HfNi2GaAs in I4mm, (100) surface, 5.7 Å film
functional: GGA-PBE
density of electronic states g(E) within roughly 0.2 eV on either side of the Fermi level: 0.600 states/eV per atom

NbSTe in R3m, No. 160
functional: SevenNet-l3i5 (machine-learned potential)
remark: doubtful: it includes the strain energy of another functional's geometry
formation energy per atom: -0.70 eV/atom